Simulation summary

a-SiO2 slab with 4.1 surface OH per nm², reaction O-[C5H13O2Si]* + Hf(OtBu)4 → O-Hf(OtBu)3* + [C5H13O2Si]OtBu (Hf(OtBu)4 = tetrakis(tert-butoxo)hafnium) at a full inhibitor layer of trimethoxy(propyl)silane (bound by Si(nPr)(OMe)3 + H* → SiC5H13O2* + CH4O; 2.8 per nm²), less one molecule per cell,, slab cell with a surface area of 1.45 nm²
functional: optB88-vdW//r2SCAN+rVV10
remark: not checked against measurements; an unconfirmed saddle; crowded by its periodic images; one patch of a glass that a learned potential made; the slab has a lower form
activation barrier (from the adsorbed state): 2.33 eV

octafluorocyclobutane adsorbed on amorphous InGaZnO4 with 6.9 OH per nm², molecular adsorption, coverage 0.86 nm⁻²
functional: rev-vdW-DF2//r2SCAN+rVV10
remark: not checked against measurements; one small patch, and a learned potential made the glass; the surface is metastable, as it has a lower form
adsorption energy (negative if bound): -0.41 eV